Calculated properties

* pseudocubic Si3P4 [P-43m, no. 215], biaxially strained by -1.5% in the (110) plane: DFT-HSE06 theoretical lowest direct bandgap 0.917 eV